First-principles data

bare Co(0001) surface, surface Co atom (bonded to 9 Co, and to 2 C and Ru of the adsorbate; 0.3 Å above the adsorbate-free surface's top heavy atom) beside intact adsorbed RuCp2, coverage 1.19 per nm²
functional: r2SCAN ΔSCF on r2SCAN+rVV10 geometries
remark: its lab check passed, but had no case like this; partly dissociated, with a bond stretched by over 18%; at best metastable, as a reacted form is lower; about the mean of a spin-split line
ΔBE(Co 2p3/2) vs. the substrate peak: -0.03 eV
Co 2p3/2 core-level shift excluding final-state screening, relative to the same line of the substrate: 0.03 eV
final-state (screening) contribution to the Co 2p3/2 binding energy shift from the substrate line: -0.06 eV

bare CoSi2(111), ending in a Si-Co-Si trilayer, surface Co atom (bonded to 7 Si, and to Nb of the adsorbate; 0.6 Å below the adsorbate-free surface's top heavy atom; one of 3 alike) beside reacted NbCl5 (split into Cl3Nb (on Co and Si) and 2 × Cl (on Si)), coverage 0.91 per nm²
functional: PBEsol ΔSCF on r2SCAN+rVV10 geometries
remark: its lab check passed, but had no case like this; other products may be lower
ΔBE(Co 2p3/2) vs. the substrate peak: -0.15 eV